DFT results

Formula  Case  Theory  Remark  Magnetic moment at the Mn solute site [μB]
Mn on the Cu site at the (101)[010] symmetric tilt grain boundary of θ-CuAl2  1.08 at/nm² of solute  DFT-LDA  a lower structure of the clean boundary exists; the solute's site lies off the boundary plane; the functionals differ on the solute's moment  1.13